Calculated properties

- Bi4Nd4O6Sr2TeY2 (I4mm): DFT-r2SCAN least plasma energy over polarisations 0.01 eV, ratio of the second-greatest to the greatest of the three principal plasma energies 1, share of sunlight that a flat surface absorbs 50 %, transmittance of daylight through a film 10 nm thick 87 %, plasmonic quality −ε1/ε2 at 633 nm 0.00, reflectance at 633 nm 46 %
- Ca3IrLa (P4/mmm), wavelength: 633, thickness: 10: DFT-PBEsol least plasma energy over polarisations 2.73 eV, ratio of the second-greatest to the greatest of the three principal plasma energies 1, reflectance at 633 nm 59 %, plasmonic quality −ε1/ε2 at 633 nm 0.52, lightness L* 77, redness a* 4